Computed values

1. Cu2MgY2 in P4/mbm, no. 127, copper hopping between interstitial positions, path: the easiest: r2SCAN on a learned potential's paths migration barrier E_m 0.42 eV
2. AgCr2Te4 in Fd-3m, (111) surface, ending in Cr over Ag: r2SCAN+rVV10 work function Φ 3.9 eV
3. Au3ScO6 in P-1, interstitial Au: r2SCAN with HSE06 band edges (remark: further charges may be stable) no-phonon line energy for electron trapping by the defect in charge state +1 1.51 eV, relaxation energy for electron capture in charge state +1 0.89 eV, peak photon energy emitted if electron capture by the +1 charge state is radiative 0.61 eV, free-to-bound emission linewidth at room temperature (electron capture in charge state +1) 0.52 eV
4. GaPoBr in P21/c, no. 14, bromine-on-polonium antisite defect: r2SCAN+rVV10 with HSE06 band edges no. of unpaired electrons for defect charge +1 0.00, no. of unpaired electrons for defect charge 0 1, no. of unpaired electrons for defect charge -1 0.00